Computed values

Crystal; Space group; System; Method; Remark; Result
hydroxylated m-ZrO2(-111) surface (4.5 bridging OH/nm²); -; "reaction Ru(tmm)(CO)3 → Ru(tmm)(CO)2* + CO (Ru(tmm)(CO)3 = tricarbonyl(trimethylenemethane)ruthenium) at a full inhibitor layer of acetylacetone (enol) (bound by Hacac + OH* → C5H7O2* + H2O; 3.0 per nm²), less one molecule per cell,, cell footprint 1.33 nm², gas pressure set to 10 Pa"; transition-state theory on optB88-vdW//r²SCAN+rVV10; "not checked against measurements; a spectator ligand has slipped on or left its metal; the reference layer relaxed to a lower form; with estimated vibrations"; "log10 of the net turnover frequency in s⁻¹ at 150 °C, neglecting competing reactions -14.8; log10 of the net turnover frequency in s⁻¹ at 250 °C, neglecting competing reactions -12.1; log10 of the net turnover frequency in s⁻¹ at 350 °C, neglecting competing reactions -10.3"
α-Al2O3(0001) (hydroxylated, bridging OH: 15.3 nm⁻²); -; "band of the bend of OH bonded to two Al (the highest in wavenumber of 5 such; one mode per cell) at the reacting site after the step O-H* + MoCl5 → O-MoCl4* + HCl, 1.4 nm² per periodic cell"; PBEsol; "such values missed their lab check in r2SCAN+rVV10; the product may have lower forms"; harmonic normal-mode frequency 954 1/cm
an extra V atom in amorphous Ti42C17N41; -; relaxed from the largest voids, mean over sites; RPBE on r²SCAN geometries; "the same calculation in r2SCAN missed its lab check; a learned potential made the glass; single hops understate the barrier to diffusion"; "lowest barrier for a single hop 1.06 eV; saddle-point solution energy of the lowest-barrier hop vs. bulk V 0.67 eV"
the fcc Cu(111) / bcc Mo(110) junction; -; listed from the bottom up, matched at 10:8 surface cells, strained by up to 0.9%, each crystal's close-packed rows turned from the last one's by 6°; PBEsol + Landauer transport; "the same calculation in r2SCAN missed its lab check; an idealized interface"; "ASR (area-specific resistance) 1.39 fΩ m²; 1 − T̄ for electrons incident from the lower Cu (T̄ = mean transmission probability) 60.0 %; ⟨R⟩ for electrons impinging from the top Mo lead 63.2 %; specific Landauer conductance (per unit area) 0.4431 ×10¹⁵ S/m²"
W(110) with 3.5 Br per nm² on its terrace; -; etch step *WBr + *Br → WBr2(g) (the W is an adatom, and takes Br from the terrace), 1.13 nm² cell; RPBE//r²SCAN+rVV10; "not checked against measurements; the open-shell product is less sure"; E_des of the gaseous product 5.50 eV
InGaZnO4 (amorphous); -; "O atom (bonded to 1 In, 2 Ga and 1 Zn; 2.68 Å from the defect) at an O vacancy holding one H (charge +1; as H on metal; the missing O was bonded to 1 In, 1 Ga and 1 Zn; nearest metals Zn at 2.0 Å, Ga at 2.0 Å, In at 2.5 Å, Ga at 2.7 Å and Ga at 3.1 Å)"; HSE06 on r²SCAN geometries; "such values missed their lab check; a learned potential made the glass"; ¹⁷O quadrupolar coupling constant C_Q -1.65 MHz
dissociation of adsorbed CHNH into adsorbed CH and NH on the Si-terminated (112) surface of tetragonal MoSi2; -; -; optB88-vdW//rev-vdW-DF2; the same calculation in rev-vdW-DF2 missed its lab check; transition-state energy relative to the adsorbed reactant 0.73 eV
clean Cu(111); -; "reaction C4H9S* → C4H8 + SH* at a full inhibitor layer of butanethiol (bound by BuSH → C4H9S* + ½ H2; 6.1 per nm²), in-plane cell area 1.48 nm²"; r²SCAN+rVV10; this method missed its lab check on layers' densities and losses; overall reaction energy to the desorbed, non-interacting products 1.47 eV
reaction Mo((CH3)3CN)* → Mo* + (CH3)3CN* on Mo(110) precovered with 10.7 O per nm²; -; slab cell with a surface area of 1.12 nm²; r²SCAN+rVV10//rev-vdW-DF2; "the same calculation in rev-vdW-DF2 missed its lab check on clean surfaces' barriers; the layer has a lower arrangement that the search missed; the layer rearranges into a higher form than its reference, and a lower one may exist; no saddle, and the path may rise further"; maximum of the proposed path's energy profile (separately adsorbed products set to zero) 0.73 eV
clean C54-TiSi2(001); -; "reaction C4H7O* → C3H7* + CO* at a full inhibitor layer of butanal (bound by butanal → C4H7O* + H*; 3.8 per nm²), in-plane cell area 1.57 nm²"; RPBE//r²SCAN+rVV10; "r2SCAN+rVV10 missed its lab check on layers' densities and losses; the slab has a lower form"; activation energy barrier 1.45 eV
surface of dried amorphous SiO2, with exposed Si atoms under strain and 1.4 free OH per square nanometre; -; N atom (bonded to 2 C and Si) of intact adsorbed SiMe2(NMe2)2, adsorbate coverage of 0.69 per nm²; HSE06 ΔSCF on r²SCAN+rVV10 geometries; "its lab check passed, but had no case like this; one small patch, and a learned potential made the glass; the surface is metastable, as it has a lower form"; BE(N 1s) relative to E_vac of the surface prior to adsorption (single-line experimental calibration) 405.07 eV
monoclinic HfO2; P2_1/c; point defect In_Hf, charge +1, spin 1, about C1 symmetry, nucleus: Hf with 7 O at 2.04 to 2.20 Å, 2.14 Å from the atom with the most spin; PBEsol on HSE06 geometries; a lower, rearranged state exists; Voronoi spin population of the atom -0.012 electrons
hexagonal MoBr3; P6_3/mcm; -; RPBE//rev-vdW-DF2; "not checked against measurements; has imaginary modes; open d shells are described poorly without a U"; "formation free energy at 200 °C including harmonic vibrational contributions, with solid Mo and Br2 gas at 1 bar as reference states -0.272 eV atom⁻¹; formation free energy at 300 °C including harmonic vibrational contributions, with solid Mo and Br2 gas at 1 bar as reference states -0.215 eV atom⁻¹; formation free energy at 400 °C including harmonic vibrational contributions, with solid Mo and Br2 gas at 1 bar as reference states -0.158 eV atom⁻¹"
cubic GaAs; F-43m; C replacing As at the coherent twin interface with (111) twin plane, rotational twin, charge state -1; HSE06 on r²SCAN geometries (VASP); "not checked against measurements; uncertain by about 0.005 eV from the potential step across the fault"; "dopant segregation energy at the site closest to the fault plane, taken from the side of the polar fault with the lower dopant energy, negative values meaning segregation is favored 0.038 eV; minimum segregation energy over sites near the planar fault, for the side of the polar fault on which the defect has the lower energy, negative if bound to the fault 0.003 eV"
rutile TiO2 with 1 Er for Ti and 1 interstitial H in 8 formula units; -; lowest arrangement found, stress-free, space group P1; r²SCAN+rVV10; "not checked against measurements; 4f levels left out"; "fractional contribution of oxygen to the valence band edge 0.97; Ti contribution to the conduction band minimum 0.95; O contribution to the conduction band minimum 0.05"
β-Si3N4(0001) surface terminated with 6.0 NH2 and 6.0 NH per nm²; -; gain peak (mostly the bend of CH bonded to two C and Hf) in the infrared difference spectrum (after less before, reacting groups only, field normal to the surface, 20 cm-1 line width) of the step N-H* + Hf(MeCp)2Me(OMe) → N-Hf(MeCp)2(OMe)* + CH4, 1.5 nm² per periodic cell; r²SCAN+rVV10; "not checked against measurements; the product may have lower forms"; infrared intensity per cell of a single line as high as the gain peak 7.8 km/mol
gaseous Fe(O2CH); -; name: (formato)iron; B2GP-PLYP-D3(BJ)//ωB97X-D3(BJ); "not checked against measurements; a ground state's spin is unsure"; "ionisation energy (vertical) 7.65 eV; AIE 7.42 eV; EA (vertical) 0.76 eV; adiabatic EA 0.97 eV"
In-Ga-Zn oxide (amorphous, 2:2:1 metal atomic ratio); -; "H atom (of a hydroxyl; nearest O at 0.989 and 1.82 Å; its O has Zn at 2.01 Å (which has 4 O), In at 2.25 Å (5 O), In at 2.27 Å (6 O)) at interstitial H (charge -1; as a hydroxyl; nearest metals Zn at 2.6 Å, In at 2.7 Å, In at 2.8 Å, In at 3.0 Å and Ga at 3.2 Å)"; LAK on r²SCAN geometries; "such values missed their lab check, which had only other elements; a learned potential made the glass; metals trap two of the electrons, and in HSE06 such forms are almost never as stable as charge +1; includes a lasting rearrangement of the glass"; "²H quadrupole coupling C_Q (eQV_zz/h) 0.223 MHz; asymmetry parameter of the nuclear quadrupole interaction 0.03"
decomposition of adsorbed Mo(H2O)(NH) to adsorbed Mo(NH) and H2O over the Mo/N-terminated (001) surface of β-Mo2N; -; -; harmonic transition-state theory on rev-vdW-DF2; this method missed its lab check on barriers; "lg(k_fwd/s⁻¹) at 200 °C 6.8; lg(k_fwd/s⁻¹) at 300 °C 7.8; lg(k_fwd/s⁻¹) at 400 °C 8.5"
low-k organosilicate glass (SiCOH) with a 1:3 CH3:Si ratio (Si30C10O55H30 supercell); -; one HCl molecule; r²SCAN on r²SCAN+rVV10 geometries; "not checked against measurements; the glass is a bond-switching model"; ΔE_sol (free gas → lowest-energy site, negative if exothermic, median over 5 cells) -0.24 eV
gas-phase reaction TaCl5(NH3) → TaCl5 + NH3; -; -; a collision-limit estimate on ωB97M(2)//PBE0-D3(BJ); not checked against measurements; "log10(k∞,max/s⁻¹) at 200 °C 4.8; log10(k∞,max/s⁻¹) at 300 °C 7.0; log10(k∞,max/s⁻¹) at 400 °C 8.6"
wurtzite AlN with 4.17% Zn and 4.17% Ge on the cation sublattice; -; fully relaxed, single Al44Zn2Ge2N48 SQS, single domain; PBEsol; not checked against measurements; "piezoelectric constant e33 1.51 C/m2; piezoelectric constant e31 -0.62 C/m2; piezoelectric constant e15 -0.34 C/m2; effective piezoelectric stress coefficient e31,f of a clamped film -1.06 C/m2"
clean Ru(0001); -; "HfCl4 adsorbed on a full inhibitor layer of trimethoxy(propyl)silane (bound by Si(nPr)(OMe)3 → SiC6H15O3* + ½ H2; 1.9 per nm²), less one molecule per cell,, cell footprint 1.57 nm², gas pressure set to 10 Pa"; transition-state theory on rev-vdW-DF2//r²SCAN+rVV10; "not checked against measurements; with estimated vibrations"; log10 of the equilibrium fractional coverage by the intact molecule at 250 °C, ignoring reactions 0.0
loss of Cl⁺ from gas-phase FeCl2(CO)3⁺ leaving neutral FeCl(CO)3; -; -; ωB97M-V//ωB97X-D3(BJ); "not checked against measurements; far from the other functionals; a ground state's spin is unsure"; E_diss at 0 K 7.26 eV